r²SCAN with semicore states gives an In atom (bonded to 6 O at 2.12 to 2.42 Å) in amorphous InGaZnO4 (defect-free, quenched sample 3) (remark: such values missed their lab check, which had only other elements; a learned potential made the glass) a ¹¹⁵In nuclear quadrupole coupling constant (C_Q) of 99 MHz.
RPBE predicts that Ir self-diffusion along the coincidence interface of Ir(111) with Si-terminated 3C-SiC(111) (near-coincidence 4:3 cell, rotated through 30°, SiC layer under 1.9% and 1.9% in-plane strain) (remark: the same calculation in r2SCAN missed its lab check; an idealized interface) has an energy of formation of an Ir vacancy of 1.20 eV and an Ir self-interstitial formation energy of 3.27 eV.
r²SCAN+rVV10//rev-vdW-DF2 predicts that the reaction Ru(tmm)* → Ru(CH2C(CH)CH2)* + H* on Ru(0001) (tmm: trimethylenemethane) (remark: the same calculation in rev-vdW-DF2 missed its lab check) has an activation energy from the adsorbed reactant of 0.48 eV.
r²SCAN+rVV10 predicts that yttrium-doped wurtzite GaN (16.7% of cation sites) ((0001) film, in-plane biaxial strain +2%, a single quasi-random Ga40Y8N48 configuration) (remark: not checked against measurements) has a static relative permittivity ε_r normal to c at constant strain of 11.22 and an ε_∥(0) for E ∥ c at fixed strain of 13.33.
PBEsol ΔSCF on r²SCAN+rVV10 geometries gives a C atom (bonded to H, 2 C and Pt; one of 3 alike) of intact adsorbed Pt(MeCp)Me3 on bare (0001) surface of α-Al2O3 (coverage 0.73 × 10¹⁴ cm⁻²) (remark: its lab check passed, but had no case like this) an E_B(C 1s) (adsorbate-free surface E_vac = 0, calibrated to one experimental line) of 290.21 eV.
DD-RSH-CAM gives Nb on W's site in 2H-WS2 (space group P63/mmc) a nearest-neighbor Nb-S distance (charge state 0) of 2.42 Å, a displacement of Nb from the lattice site in charge state 0 of 0.01 Å, a nearest-neighbor Nb-S distance (charge state -1) of 2.43 Å and a displacement of Nb from the lattice site in charge state -1 of 0.02 Å.
PBE0-D3(BJ)/SMD//B3LYP-D4 gives the aqueous oxidation of the Si-Sn bond of SiF3-SnH3 (a cluster model of SiGeSn) by HO2⁻ (3 further explicit waters, etchant at 1 mol/L, multistep oxidation) (remark: this method missed its lab check; the change with temperature is unreliable; B3LYP-D4 and ωB97M-V disagree, so the saddle may be misplaced) a lg(k/s⁻¹) per bond from Eyring theory at 80 °C and c(etchant) = 1 mol/L of 6.4.
ωB97X-D3(BJ) predicts that gaseous CrCp⁺ (quintet, cation of: (cyclopentadienyl)chromium) has a net Hirshfeld charge on the Cr atom of 0.84 e, a net Hirshfeld charge on the C₅H₅ ligand of 0.16 e, a Hirshfeld spin population on the Cr atom of 3.95 and a Hirshfeld spin population of the cyclopentadienyl (Cp) group of 0.05.
r²SCAN+rVV10 gives a free-standing ZrO2 slab (parent phase: polar orthorhombic Pca21, orientation: (111), cation layers: 5) (polar axis along c, under -1.5% biaxial strain, 1 OH⁻ adsorbed on the positive surface and 1 H⁺ on the negative surface per 44 Å² cell) (remark: not checked against measurements) an average bond distance in metal layer 1 counting from the positively polarised surface of 2.140 Å, an average bond distance in metal layer 2 counting from the positively polarised surface of 2.138 Å, an average bond distance in metal layer 3 counting from the positively polarised surface of 2.138 Å, an average bond distance in metal layer 4 counting from the positively polarised surface of 2.137 Å and an average bond distance in metal layer 5 counting from the positively polarised surface of 2.115 Å.
PBEsol on r²SCAN+rVV10 geometries gives Si-doped 180° (010) domain wall (Si on the Hf site) in the polar orthorhombic Pca2_1 phase of Hf0.5Zr0.5O2 (with the tetragonal pattern kept and the polar layers in register, cations ordered in planes that alternate along c, at +1% biaxial strain across the polar axis, charge 0, defect at (0, 0, 0) of the non-polar parent's cell, one defect per 53 Å² of wall, wall moving with oxygen staying in its cation tetrahedron) (remark: not checked against measurements; the defect partly reverses its neighbours; the wall slides freely from some places) a highest overall energy barrier for domain-wall motion past the defect in the easier direction of 0.969 eV and an E_a for domain-wall motion past the defect (overall, hard direction) of 0.970 eV.
r²SCAN-D4//ωB97X-D3(BJ) predicts that gas-phase Fe(C4H6)⁺ production via e⁻ + Fe(C4H6)(CO) → Fe(C4H6)⁺ + CO + 2e⁻ (ligand: butadiene) (remark: not checked against measurements) has a 0 K thermochemical threshold energy of 8.80 eV.
ωB97X-D3(BJ) gives gaseous n-C4F9⁻ (singlet, anion of: nonafluorobutyl radical) a shortest C–F bond of 1.336 Å, a longest C–F bond distance of 1.420 Å, a length of the shortest C-C bond of 1.515 Å and a longest C–C bond distance of 1.559 Å.